Computed values

1. TiCoGeSi (Pmn2<sub>1</sub>): WC (remark: doubtful: it includes the strain energy of another functional's geometry) formation energy from the elements -0.46 eV per atom
2. EuCuGa<sub>2</sub> (Cmcm): MACE-MPA-0 (machine-learned potential) formation energy from the elements -0.43 eV per atom
3. C4N2H12Br (P21/c): PBEsol formation energy from the elements -0.31 eV per atom
4. ZrPdAg (P6<sub>3</sub>/mmc): PET-OMAD-S (machine-learned potential) formation energy from the elements -0.44 eV per atom
5. AgHg<sub>3</sub>BiO<sub>6</sub> (R-3c): WC (remark: doubtful: it includes the strain energy of another functional's geometry) formation energy from the elements -0.48 eV per atom
6. Zr<sub>5</sub>RhZn<sub>4</sub> (P4/mmm): LDA (remark: doubtful: it includes the strain energy of another functional's geometry) formation energy from the elements -0.34 eV per atom
7. YScO<sub>2</sub> (R-3m): r²SCAN+D3(BJ)-ATM (remark: doubtful: it includes the strain energy of another functional's geometry) formation energy from the elements -3.21 eV per atom
8. CaScAu<sub>4</sub> (P4/mmm): WC (remark: doubtful: it includes the strain energy of another functional's geometry) formation energy from the elements -0.73 eV per atom
9. WRh<sub>3</sub> (I4/mmm): r²SCAN+SOC (remark: doubtful: it includes the strain energy of another functional's geometry) formation energy from the elements -0.23 eV per atom
10. Au<sub>7</sub>CdInGa<sub>2</sub> (C2): PBEsol formation energy from the elements -0.14 eV per atom
11. La2ScAg (P4mm): r2SCAN formation energy from the elements -0.09 eV per atom
12. Ca<sub>3</sub>ScTi<sub>2</sub>O<sub>9</sub> (P-3m1): rMS-RPBEl formation energy from the elements -2.85 eV per atom
13. Cu<sub>3</sub>AuAg<sub>6</sub> (C2): MACE-MPA-0 (machine-learned potential) formation energy from the elements 0.07 eV per atom
14. Bi₂SSeTe (Pm): PET-OMat-S+D3(BJ) (machine-learned potential) formation energy from the elements -0.37 eV per atom
15. HfPdGe (Pnma): r2SCAN formation energy from the elements -0.86 eV per atom
16. Sr<sub>2</sub>Pd<sub>3</sub>AuSnGe<sub>3</sub> (Cm): r2SCAN formation energy from the elements -0.67 eV per atom
17. A15 Ta<sub>3</sub>Sn: rSCAN (remark: doubtful: it includes the strain energy of another functional's geometry) formation energy from the elements -0.07 eV per atom
18. Ta3CSe3 (R-3), sheet, 1 layer: r2SCAN (remark: doubtful: it includes the strain energy of another functional's geometry) formation energy from the elements -0.80 eV per atom
19. Ti3ZnAl2 (P4/mmm): LDA (remark: doubtful: it includes the strain energy of another functional's geometry) formation energy from the elements -0.36 eV per atom
20. CsAsH<sub>2</sub> (Cm): WC (remark: doubtful: it includes the strain energy of another functional's geometry) formation energy from the elements -0.32 eV per atom
21. Au<sub>2</sub>GeSb (R-3m): HSE06 (remark: doubtful: it includes the strain energy of another functional's geometry) formation energy from the elements 0.11 eV per atom
22. Ti<sub>2</sub>FePtSb<sub>2</sub> (I-42d): r2SCAN formation energy from the elements -0.70 eV per atom
23. Ni<sub>5</sub>GeS<sub>2</sub> (I4/mmm), sheet, 1L: HSE06 (remark: doubtful: it includes the strain energy of another functional's geometry) formation energy from the elements -0.35 eV per atom
24. Sr<sub>2</sub>Ag<sub>2</sub>In (C2/c): HSE06 (remark: doubtful: it includes the strain energy of another functional's geometry) formation energy from the elements -0.36 eV per atom